HfScTa4 [F-43m]
functional: DFT-r2SCAN
DOS within ~0.2 eV of EF: 2.178 states/eV per atom
free-carrier plasma energy averaged over all directions: 4.213 eV
direction-averaged ρλ: 7.321 10⁻¹⁶ Ω m²

BeTe [Fm-3m]
functional: DFT-r2SCAN
ρ: 5.861 g/cm^3
average nearest-neighbor distance: 2.685 Å
unit-cell parameter a: 5.369 Å
shortest interatomic distance involving Be: 2.685 Å
measured: BeTe (zincblende, F-43m): density 5.09 g/cm³ (calculated (X-ray) density)